{"formula": "SiCl2SiCl3 adspecies on the Si-terminated (011) surface of IrSi (cell axes b < a < c)", "xc": "optB88-vdW//rev-vdW-DF2", "remark": "the same calculation in rev-vdW-DF2 missed its lab check; some starts fell apart, so it may be short-lived", "formation energy relative to HCl(g), SiH4(g) and H2(g) [eV]": -5.85}
{"formula": "one added water molecule (whole or as two hydroxyls) in amorphous In-Zn oxide (In:Zn = 1:3)", "case": "at a site beside a void where it rests at charge 0 as two hydroxyls, with O bonded to Zn at 2.00 Å, Zn at 2.02 Å, Zn at 2.04 Å, and O bonded to In at 2.16 Å, Zn at 2.21 Å, Zn at 2.26 Å, Fermi level at the conduction band minimum, against water vapour", "xc": "HSE06", "remark": "a learned potential made the glass; not checked against measurements, and a related check on crystals missed; without dispersion; one site in one model", "ΔEf (charge 0) [eV]": -0.76}
{"formula": "cyclo[CH(SiH)CHCHCHCH] adsorbed on Si-terminated NbSi2(10-12)", "xc": "rev-vdW-DF2", "remark": "this method missed its lab check", "formation energy relative to SiH4(g), CH4(g) and H2(g) [eV]": 4.42}
{"formula": "O2 as a molecular interstitial in an amorphous InGaZnO4 model obtained by cooling at 3 K ps⁻¹", "case": "vs. gas-phase O2, Fermi level set to the CB edge, site by a void, relaxed structure for q = 0: triplet O2, zero metal coordination on each O", "xc": "DD-PBE0", "remark": "a learned potential made the glass; not checked against measurements, and a related check on crystals missed; without dispersion; one site in one model", "ΔEf (charge 0) [eV]": 1.12}